Calculated properties

| Formula | Symmetry | Method | Result |
|---|---|---|---|
| Cs2KPuI6 | Fm-3m | r²SCAN+rVV10 shifted to the HSE06 gap | onset of direct absorption at 10 per μm 5.36 eV; direct absorption at 589 nm 0.00 per μm; efficiency of an ideal solar cell 0.5 μm thick by direct absorption 0.4 % |
| TiGeO4 | P2_1/c | r2SCAN | bulk over shear modulus 1.87; longitudinal sound speed 8.99 km/s; transverse sound speed 5.02 km/s; mean sound speed 5.59 km/s; Debye temperature 776 K; minimum lattice thermal conductivity 2.3 W/(m K) |
| Y2Sc3Ru2 | C2/m | r2SCAN | formation energy -0.36 eV/atom |
| CaCuGe2O6 | P2_1/c | r2SCAN | shear modulus 48.9 GPa; Young's modulus 128 GPa; Poisson ratio 0.31; density 4.88 g/cm³; hydrostatic bulk modulus 107 GPa; universal anisotropy index 1.1 |
| HgZnTe2 | Cm | r²SCAN+rVV10 shifted to the HSE06 gap | refractive index at long wavelengths 3.08; electronic permittivity 9.48; refractive index at 589 nm 3.55; birefringence at long wavelengths 0.042; birefringence at 589 nm 0.097; onset of direct absorption at 1 per μm 1.07 eV |
| Rh10GeAs4 | R-3m | r2SCAN | electrons per atom (filled shells, Rh 4d) 8.3; band centre from the Fermi level (filled shells, Rh 4d) -2.51 eV; electrons per atom (filled shells, Ge 4s) 1.3; band centre from the Fermi level (filled shells, Ge 4s) -9.57 eV; electrons per atom (filled shells, Ge 4p) 2.7; band centre from the Fermi level (filled shells, Ge 4p) -4.03 eV |
| Li2InPaBr8 | P2/m | HSE06 | theoretical band gap 1.32 eV |
| Sn3GeO5 | P2_1 | r²SCAN shifted to the HSE06 gap | theoretical onset above band gap 0.51 eV; onset of direct absorption at 10 per μm 3.08 eV; direct absorption at 589 nm 0.00 per μm; efficiency of an ideal solar cell 0.5 μm thick by direct absorption 5.9 % |